First-principles data

Formula & Space group & System & Theory & Remark & Result \\
\hline
MoSi$_2$N$_4$ (monolayer, free-standing), defect: V_Mo & - & - & r2SCAN+rVV10 & such values missed their lab check & transition level ε(0/1-) measured from the VBM 0.96 eV; transition level ε(0/1-) measured down from the CBM 0.95 eV; vacuum-referenced (0/-1) charge transition level -4.52 eV; transition level ε(1-/2-) measured from the VBM 1.84 eV; transition level ε(1-/2-) measured down from the CBM 0.06 eV; vacuum-referenced (-1/-2) charge transition level -3.63 eV \\
gaseous tetrakis(diethylamido)titanium (Ti(NEt2)4) & - & N atom (bonded to 2 C and Ti; one of 4 alike), isolated molecule & r2SCAN ΔSCF on r2SCAN+rVV10 geometries & - & N 1s binding energy (referenced to the vacuum level, calibrated to one measured line) 402.43 eV; N 1s XPS peak shift in binding energy, referenced to N with 3 bonded H neighbours in NH$_3$ vapour -3.09 eV; initial-state contribution to the nitrogen 1s chemical shift from nitrogen with 3 bonded hydrogen neighbours in NH$_3$ vapour -0.47 eV; electronic relaxation part of the nitrogen 1s XPS shift, referenced to N attached to 3 H in NH$_3$ vapour -2.62 eV \\
O interstitial in a stack of monoclinic ZrO$_2$(010) between two TiN(001) electrodes & - & 2.1 Å from the electrode's outer plane at interface 2, 9.2×10¹³ per cm² & HSE & one site in one model; the defect moves or rebonds away from this site; includes a wider rearrangement of the stack; not checked against measurements & defect formation energy for electrons exchanged with the electrode Fermi level, with respect to O$_2$ molecules -5.32 eV \\
diamond cubic Si & #227 & germanium–vacancy complex (Ge$_{Si}$–Va$_{Si}$), in the lowest form on its migration path & GGA-PBEsol & a rival form or path lies close; the same calculation in r2SCAN missed its lab check & V$_{rel}$ (q = 0) -23.2 Å³ \\
pristine Mo(110) & - & reaction [C2H5O]* + MoO2Cl2 → Cl* + [C2H5O]MoO2Cl* at a full inhibitor layer of ethanol (bound by EtOH → C2H5O* + ½ H2; 5.9 per nm²), 1.54 nm² cell & optB88-vdW//r2SCAN+rVV10 & not checked against measurements; other bonds change too; the separated products may be too high & overall reaction energy, separated reactants to separated products -0.45 eV \\
Si substituting for Ru at the coincidence interface of RuAl(110) with Si-terminated 3C-SiC(111) & - & one solute atom per 1.64 nm², matched at 13:20 surface cells, rotated by 16.1°, SiC strained by 0.8% and -1.3% & r²SCAN & not checked against measurements; an idealized interface, with no sites tried inside the SiC; the host has moments that may be an artifact & fracture-surface segregation energy of a substitutional solute relative to bulk RuAl, solute on the RuAl side (negative if bound) -1.54 eV \\
Sb (single atom) / free-standing pristine 1L 1T-HfSe$_2$ & - & - & r2SCAN+rVV10 & this method missed its lab check; may not be converged & binding energy at the global-minimum site with respect to the free atom, positive if bound 0.36 eV; saddle-point energy for permeation relative to the free atom 2.41 eV; E$_f$ at the lowest-energy site (μ_Sb = bulk Sb) 2.43 eV; ΔE$_{TS}$ for passing through the sheet (ref. bulk Sb) 5.20 eV \\
amorphous mixed oxide of indium, gallium and zinc in the atomic proportions 2:3:1 & - & In atom (bonded to 6 O; 2.54 Å from the defect) at interstitial H (charge -1; as a hydroxyl; nearest metals Ga at 2.5 Å, In at 2.5 Å, Ga at 2.6 Å, Ga at 3.0 Å and Ga at 3.0 Å) & r²SCAN & such values missed their lab check, which had only other elements; a learned potential made the glass; it may ionize in a larger cell; metals trap two of the electrons, and in HSE06 such forms are almost never as stable as charge +1 & indium-115 quadrupolar coupling C_Q 229 MHz; asymmetry parameter of the nuclear quadrupole interaction 0.37 \\
the aqueous oxidation of the Si-Sn bond of SiF3-SnH3 (a cluster model of SiGeSn) by HO2⁻ & - & 3 further explicit waters, etchant at 1 mol/L, multistep oxidation & ωB97M-V/C-PCM//B3LYP-D4 & this method missed its lab check; no saddle was found, so a constrained structure stands in for it; in ωB97M-V/SMD it lies below a neighboring minimum, so is no barrier from that side & free energy of the Si–O bond-forming transition state TS3 relative to the isolated reactants at 25 °C -68.5 kJ/mol \\
amorphous InGaZnO$_4$ quenched at 3 K/ps & - & Ga atom (with a share of the trapped electrons; neighbours O at 1.85, 1.88 and 1.96 Å; nearest metal In at 2.64 Å; 2.63 Å from the defect) at interstitial H (charge -1; as a hydroxyl; nearest metals Ga at 2.4 Å, Zn at 2.6 Å, Ga at 2.6 Å, In at 2.7 Å and In at 2.9 Å) & LAK on r2SCAN geometries & such values missed their lab check; a learned potential made the glass; metals trap two of the electrons, and in HSE06 such forms are almost never as stable as charge +1; includes a lasting rearrangement of the glass & ⁷¹Ga C_Q 23.6 MHz; asymmetry parameter of the nuclear quadrupole interaction 0.75 \\
Cp/NiSi(111) (Ni/Si-terminated) & - & 1.54 nm² cell & optB88-vdW//rev-vdW-DF2 & not checked against measurements; the surface itself rearranges & ΔE$_f$ per adsorbate at 3.9 nm^-2 vs. CH$_4$(g) and H$_2$(g), mean 4.98 eV \\
3C-SiC & F-43m & Y on C's site, in the growth that favours it most, with chemical potentials relative to the elements of -1.62 eV for Y and -0.4 eV for C & r2SCAN with HSE06 band edges & not converged with the cell's size; not checked against measurements & formation energy (charge +2, Fermi level at VBM) 7.94 eV; formation energy (charge +1, Fermi level at VBM) 9.68 eV; formation energy (charge 0, Fermi level at VBM) 11.44 eV; formation energy (charge -1, Fermi level at VBM) 13.99 eV; formation energy with the Fermi level at midgap 10.16 eV \\
gas-phase reaction IrCp(C2Me2)(CO) → IrCp(C2Me2) + CO & - & C2Me2: 2-butyne & a collision-limit estimate on ωB97M-V//PBE0-D3(BJ) & not checked against measurements & common logarithm of an upper bound on the high-pressure-limit rate constant in s⁻¹ at 200 °C 7.8; common logarithm of an upper bound on the high-pressure-limit rate constant in s⁻¹ at 300 °C 9.5; common logarithm of an upper bound on the high-pressure-limit rate constant in s⁻¹ at 400 °C 10.8 \\
a 3-atom Ru cluster on monolayer MoSe2 & - & lowest heaped or upright form & r2SCAN+rVV10 & - & shortest Ru-Ru distance in the cluster 2.38 Å; nearest-neighbor distance to a surface Se atom 2.28 Å; Q$_{Bader}$ of the cluster 0.33 e; m$_s$ of the cluster (Hirshfeld, net) 3.4 Bohr magnetons; metal–support adhesion energy of the whole cluster, with the free cluster held in its adsorbed shape (positive if bound) 3.46 eV \\
α-cristobalite SiO2(101) with 4.9 single silanols per nm² & - & Si atom (bonded to 2 H, and to O of the surface) of intact adsorbed SiH2, coverage 0.61 per nm² & r2SCAN ΔSCF on r2SCAN+rVV10 geometries & not checked against measurements; at best metastable, as a reacted form is lower & Si 2p3/2 XPS peak shift in binding energy, referenced to Si with 2 bonded H neighbours in SiH$_2$ vapour -2.24 eV; initial-state contribution to the silicon 2p3/2 chemical shift from silicon with 2 bonded hydrogen neighbours in SiH$_2$ vapour -0.64 eV; electronic relaxation part of the silicon 2p3/2 XPS shift, referenced to Si attached to 2 H in SiH$_2$ vapour -1.60 eV \\
a free-standing (11-20) film of 6 cation layers cut from α (corundum, R-3c) Al2O3 & - & indexed on a 4.8 × 4.8 × 13.0 Å cell, with 5 H2O taken up on each face per 36 Å² cell & one-shot HSE06 on r2SCAN+rVV10 orbitals and geometries & this method missed its lab check; some molecules are loosely bound and turn easily; sensitive to the arrangement of H; the k-mesh can miss a band edge & IE from the bulk valence band edge (two-face mean) 8.13 eV \\
adsorbed HN(CH$_3$)$_2$ on Al/Ir-terminated IrAl(110) & - & - & RPBE//rev-vdW-DF2 & the same calculation in rev-vdW-DF2 missed its lab check on binding energies & harmonic free energy of adsorption at 10 Pa and 200 °C 0.83 eV; harmonic free energy of adsorption at 10 Pa and 300 °C 1.08 eV; harmonic free energy of adsorption at 10 Pa and 400 °C 1.33 eV \\
bare Cu(111) surface & - & C atom (bonded to H, 2 C and Mg; one of 4 alike) of intact adsorbed MgCp2, coverage 1.14 per nm² & r2SCAN+rVV10 & partly dissociated, with a bond stretched by over 18%; at best metastable, as a reacted form is lower & carbon–hydrogen bond length 1.08 Å; smallest bond length d(C–C) 1.40 Å; largest bond length d(C–C) 1.44 Å; carbon–magnesium bond length 2.32 Å; vertical position with respect to the top non-H surface atom prior to adsorption 3.8 Å \\
L12 TiIr$_3$ & #221 & - & PBEsol + Boltzmann transport & the same calculation in r2SCAN missed its lab check & phonon-limited electron mean free path at 295 K, calculated as ρλ divided by the phonon-limited resistivity 6.77 nm; current-weighted average mean free path of electrons at 295 K 8.18 nm \\
gas-phase ion-pair formation e⁻ + Mo(NtBu)2Me2 → Mo(NtBu)Me2⁻ + NtBu⁺ (rearranged) + e⁻ & - & - & PBE0-D3(BJ)//ωB97X-D3(BJ) & not checked against measurements; a ground state's spin is unsure & 0 K thermochemical limit for the reaction 10.26 eV \\
Al3Sc & Pm-3m & free-standing 0.61 nm thick (100) film, 3 atomic layers, both faces Al-terminated, with 6 O atoms/nm² adsorbed in an ordered layer on the top face & RPBE on rescaled r2SCAN geometries & this method missed its lab check on elements' work functions & average work function of the top and bottom surfaces 4.71 eV \\
wurtzite GaN & #186 & oxygen interstitial defect (O$_{i}$), in its lowest form at each charge & HSE & not checked against measurements & formation energy change ΔE$_{form}$ at the VBM for defect charge -2 and a -1.5% hydrostatic change in cell volume 202 meV; formation energy change ΔE$_{form}$ at the VBM for defect charge -2 and a +1.5% hydrostatic change in cell volume -200 meV; ΔE$_{form}$ (-2% biaxial strain, (001) plane, q = -2, E$_F$ at VBM) 240 meV; ΔE$_{form}$ (+2% biaxial strain, (001) plane, q = -2, E$_F$ at VBM) -548 meV; E$_{form}$(ε = -1%) − E$_{form}$(ε = 0), uniaxial σ ∥ [100], q = -2, E$_F$ = E$_V$, lowest-energy orientation -33 meV; E$_{form}$(ε = +1%) − E$_{form}$(ε = 0), uniaxial σ ∥ [100], q = -2, E$_F$ = E$_V$, lowest-energy orientation -119 meV \\
CH$_4$ adsorbate on a clean MgO(100) substrate & - & coverage 0.71 per nm², intact & HSE06-D3//r2SCAN+rVV10 & - & adsorption energy (negative if bound) -0.24 eV \\
gaseous CClBr2I & - & name: dibromochloroiodomethane & ωB97M-V//ωB97X-D3(BJ) & not checked against measurements & vertical first electron affinity 0.79 eV; EA_adiab 1.78 eV; vertical photodetachment energy of the anion 2.84 eV \\